Calculated properties

[r2SCAN] TiMoTaC₃ (C2/m): E_f = -0.62 eV atom⁻¹
[r2SCAN] CdZnSSe (P63mc): E_f = -0.83 eV atom⁻¹
[vdW-DF3-opt2] MgHg4S4Se (Imm2): E_f = -0.47 eV atom⁻¹
[r2SCAN] Co₂AgSn₄ (R-3m): E_f = 0.08 eV atom⁻¹
[r2SCAN+D3(BJ)] RuAs₄ (C222₁): E_f = -0.26 eV atom⁻¹
[HSE06] B₆P₃BiSb₂ (P3m1) (remark: doubtful: it includes the strain energy of another functional's geometry): E_f = 0.20 eV atom⁻¹
[PBEsol] RaSr2Hg6As6 (P-31m): E_f = -0.43 eV atom⁻¹
[MS1] C₁₁H₂₀As₂O₃ (P1) (remark: doubtful: it includes the strain energy of another functional's geometry): E_f = -0.27 eV atom⁻¹